Calculated properties

YGaGe in P3m1, (11-20) surface, 10.3 Å film | HSE06 hybrid DFT | calculated band gap: 0.00 eV